Simulation summary

Task: estimate the HISS result for substitutional nitrogen on the oxygen site in c-indium oxide (total magnetic moment 1 μB for q = +2 and 0 μB for q = +1) (remark: one charge is never the lowest (negative U); the host also self-traps holes; such barriers missed their lab check, and real ones can be far lower).
Answer: hole capture barrier from Marcus theory (initial charge state +1) 0.07 eV